First-principles data

Cu3TeS3Cl (space group R3m), biaxially strained by +1% in the (0001) plane / B3PW91 / theoretical E_gap: 1.82 eV